Computed values

[r2SCAN with HSE06 band edges] Sr3O(CO4) (I4/mcm, no. 140), Cl_O, site 16l at 0.12 0.62 0.33: free-to-bound emission linewidth at 300 K (hole capture in charge state 0) = 1.07 eV
[r2SCAN with HSE06 band edges] BaSr2AlO4F (I4/mcm), Mg on Al's site (remark: further charges may be stable): number of unpaired electrons in the 0 charge state = 1, number of unpaired electrons in the -1 charge state = 0.00
[HSE] scheelite-type BaMoO4 (I41/a), Nb on Mo's site: charge-state transition level (1+/2+) referenced to the VBM = 0.88 eV, charge-state transition level (1+/2+) under the CBM = 4.71 eV, charge-state transition level (1-/1+) referenced to the VBM = 1.62 eV, charge-state transition level (1-/1+) under the CBM = 3.97 eV
[r2SCAN+U] iron pyroborate(0 1 -1) slab (P-1, no. 2), O-terminated, with Fe beneath: depth of empty surface states below the conduction band minimum = 0.42 eV, direction-averaged surface stress (tensile positive) = 2.3 N/m
[HSE] K2LiInAs2 (Cmce), Sn on In's site: charge-state transition level (0/1+) referenced to the VBM = 1.40 eV, charge-state transition level (0/1+) under the CBM = 0.02 eV
[HSE] BaSr2GaO4F (I4/mcm, no. 140), H_i: charge-state transition level (1-/1+) referenced to the VBM = 4.23 eV, charge-state transition level (1-/1+) under the CBM = 1.50 eV
[r2SCAN+rVV10 with HSE06 band edges] Ag2CdSiTe4 (I-42m, no. 121), F_Te (remark: further charges may be stable): charge-state transition level (1-/1+) referenced to the VBM = 0.96 eV, charge-state transition level (1-/1+) under the CBM = 0.15 eV
[r²SCAN] Rb2KScF6(1 1 2) slab (I4/m, no. 87), terminated by 2 F, with F beneath: offset of occupied surface levels above the VB edge = 0.61 eV, depth of empty surface states below the conduction band minimum = 0.34 eV, direction-averaged surface stress (tensile positive) = -0.2 N/m
[HSE] bixbyite yttrium oxide, V_Y-F_O (remark: shallow levels aren't counted): most negative thermodynamically stable charge state = -2 e
[r2SCAN+rVV10] C10H12Cl2CuN4O2 (P-1): formation enthalpy = -0.23 eV atom⁻¹
[HSE] monoclinic hafnium oxide, V_O-F_O: charge-state transition level (1-/0) referenced to the VBM = 5.37 eV, charge-state transition level (1-/0) under the CBM = 0.32 eV, charge-state transition level (2-/1-) referenced to the VBM = 5.59 eV, charge-state transition level (2-/1-) under the CBM = 0.10 eV
[HSE] Si2BAs (I-42d), (101) surface, ending in half a plane of Si over As, from the bulk band edges: ionisation energy = 5.11 eV
[r2SCAN+U] Ca4Mn2O7(1 0 0) slab (Cmce, no. 64), terminated by 2 O, with 2 Ca beneath, from the bulk band edges: E_vac − E_CBM = 1.05 eV
[r²SCAN] BaMn2Sn2(1 0 1) slab (I4/mmm, no. 139), terminated by half a plane of Ba, with Mn beneath: γ_surf = 0.86 J/m^2
[HSE] spinel manganese thiochromite(1 0 0) slab, terminated by half a plane of Mn, with 2 S beneath, from the bulk band edges: ionisation energy = 6.88 eV
[r²SCAN] La2PdAu3Ge4 (P4mm), (112) surface, ending in PdGe over La2Au2Ge2: work function Φ = 4.10 eV
[HSE] Ti2Pt2GaBi(1 1 2) slab (I-42d, no. 122), Ti-terminated, with Ti and Pt beneath, from the bulk band edges: E_vac − E_CBM = 2.97 eV
[r2SCAN with HSE06 band edges] Sr2NbN3 (C2/c, no. 15), N_i (remark: further charges may be stable): number of unpaired electrons in the +3 charge state = 0.00, number of unpaired electrons in the +1 charge state = 0.00, number of unpaired electrons in the 0 charge state = 1, number of unpaired electrons in the -1 charge state = 0.00, number of unpaired electrons in the -3 charge state = 0.00
[r2SCAN with HSE06 band edges] Y3Au3Sb4 (I-43d, no. 220), Y_i, in the growth that favours it most: defect formation energy ΔHD,q (q = +3, EF = EV) = 3.01 eV, defect formation energy ΔHD,q (q = +2, EF = EV) = 3.75 eV, defect formation energy ΔHD,q (q = +1, EF = EV) = 4.55 eV, defect formation energy ΔHD,q (q = 0, EF = EV) = 5.46 eV
[r²SCAN] ThRu2Si2 (I4/mmm, no. 139), Mo as a dilute alloying solute (remark: it replaces Ru): ΔH_sol at saturation = 0.64 eV, volume difference relative to the pure host = 3.1 Å³ per solute atom
[r²SCAN] SrNbVO6(11-20) slab (P3, no. 143), O-terminated, with O and O beneath: surface energy averaged over both terminations = 0.76 J/m^2, offset of occupied surface levels above the VB edge = 0.32 eV, depth of empty surface states below the conduction band minimum = 0.34 eV, average isotropic surface stress (positive = tensile) = 0.6 N/m
[r²SCAN] Cu2ZnSn0.375Ge0.625S4 (I-4), random alloy: ΔE_mix = 2.7 meV per atom, interaction parameter of mixing Ω_mix = 0.092 eV per shared site, density = 4.48 g/cm3, V/V_Vegard − 1 = 0.0 %
[HSE] wurtzite AlN (P63mc), B on Al's site next to a vacancy of Al (remark: B_Al–v_Al(+3) can rearrange into a lower defect; the host may rearrange around B_Al–v_Al(+3); B_Al–v_Al can rearrange into a lower defect; another spin is within 0.1 eV): total magnetic moment in charge state +3 = 2 Bohr magnetons
[r2SCAN with HSE06 band edges] AgHg2AlS4 (I-42m), Hg on Al's site, in the growth that favours it most: defect formation energy at mid-gap = 0.87 eV